DFT results

With DFT-HSE06, we obtain for the (100) surface plane of WTa2ZrC4 (No. 119) (thickness t = 11.2 Å) a WF of 3.4 eV.

Calculations on a neutral missing N atom (site 1 of 4) in Sn3Si3N8 (No. 5) (pure-element reservoirs, 28-atom supercell) with mBEEF (remark: doubtful: it includes the strain energy of another functional's geometry) yield a ΔEf of 1.9 eV.

Calculations on GaAuZr (No. 62) with DFT-PBEsol yield a bulk modulus B0 of 148 GPa.

With DFT-PBEsol, we obtain for the (100) surface plane of SnNi2U2 (No. 127) (thickness t = 10.0 Å) a mean distance to the closest neighbouring atom of 2.558 Å, a vertical distance between the film's topmost and bottommost nuclei of 8.038 Å and a shortest interatomic distance of 2.491 Å.

Calculations on Ir replacing Pt in PtRh2Mg6 (No. 164) (1-in-4 replacement) with DFT (LDA) (remark: doubtful: it includes the strain energy of another functional's geometry) yield an energy of substitution of 1.1 eV.

With r²SCAN+rVV10+SOC, we obtain for a neutral native Cu interstitial in Al6Cu3Ru (No. 156) (pure-element reservoirs, 40-atom supercell) (remark: doubtful: it includes the strain energy of another functional's geometry) a ΔEf of -0.5 eV.

With rev-vdW-DF2, we obtain for Zr substituting for Nb in Hf2NbC3 (P-3m1) (1 in 4) an electronic density of states near the Fermi level (within about 0.4 eV) of 0.227 states/eV per atom.

With DFT-PBEsol, we obtain for a neutral missing Zn atom (site 3 of 6) in Zn6SSe2Te3 (No. 6) (pure-element reservoirs, 24-atom supercell) a ΔEf of 2.2 eV.

With DFT-r2SCAN, we obtain for an isolated sheet of PtMn3S8 (No. 166) (number of layers: 2) an electron band mass of 0.54 m_e.

With DFT-r2SCAN, we obtain for the (11-20) surface of Sc2SnN (P63/mmc) (6.5 Å film) a WF of 3.2 eV.

With MACE-MPA-0 (machine-learned potential), we obtain for a neutral missing Cu atom (site 3 of 5) in BiSn5Cu5Au (No. 1) (pure-element reservoirs, 24-atom supercell) a ΔEf of 0.2 eV.

Calculations on In2GaZr5 (No. 140) with PET-OMat-S (machine-learned potential) yield a G_VRH of 40.91 GPa, an aggregate Young's modulus Y (VRH) of 108.0 GPa, an elastic constant C11 of 175.3 GPa, an elastic constant C12 of 74.12 GPa, an elastic constant C13 of 54.28 GPa and an elastic constant C33 of 181.8 GPa.

Calculations on the (110) surface of Zn2SeTe (I-42d) (14.5 Å film) with DFT-HSE06 yield an E_vac − E_CBM of 3.5 eV.

With HISS, we obtain for a neutral native Ti interstitial in TiHfO4 (No. 30) (periodic cell with 24 atoms) a computed widest gap in the density of states around EF of 2.640 eV, a computed electronic gap between occupied and empty levels of 2.024 eV, a total spin moment per cell of 0.000 μ_B and a maximum spin magnetic moment on a single atom of 0.663 μ_B. As measured, TiHfO4 (orthorhombic, Pbcn) has an optical gap of 3.42 eV (nanostructure, nanocrystalline sputtered film, allowed indirect transition, optical transmission).

With DFT-r2SCAN, we obtain for the (001) surface plane of Sr3Si2As4 (No. 15) (thickness t = 9.3 Å) an E_vac − E_CBM of 3.0 eV.

Calculations on the (001) surface of LiScF4 (I41/a) (7.5 Å film) with r²SCAN+rVV10 yield an E_vac − E_CBM of 2.9 eV.